Calculated properties

Formula  Space group  Functional  Formation energy from the elements [eV atom⁻¹]
BiTaO4  Pnna  r2SCANh  -2.42
CsLaZnTe₃  Cmcm  PBE  -1.17
VCr₂B₂C  Cmmm  r2SCAN  -0.48
LaYIr3Pt  R-3m  r2SCAN  -0.88